First-principles data

Within rev-vdW-DF2//r2SCAN+rVV10, NF3 on the 2×1 Si(100) surface, each dimer half NH2- and half H-terminated, with the NH2 ends all on one side of the row (coverage 0.85 per nm², reacted: split into N (on Si) and 3 × F (on Si), 3 F-N bonds opened) (remark: not checked against measurements; other products may be lower) is found to have a reactive adsorption energy E_ads vs. gas-phase adsorbate (more negative = stronger binding) of -10.47 eV.

GaMe3 adsorbed on dried amorphous SiO2, with strained, exposed Si and 1.4 free OH per nm² (coverage 0.69 per nm², reacted: split into GaC2H6 (on O) and CH3 (on Si), 1 Ga-C bond opened) was studied in HSE06-D3//r2SCAN+rVV10 (remark: the same calculation in r2SCAN+rVV10 missed its lab check; one small patch, and a learned potential made the glass; the surface is metastable, as it has a lower form; other products may be lower), where its reactive adsorption energy E_ads vs. gas-phase adsorbate (more negative = stronger binding) equals -3.29 eV.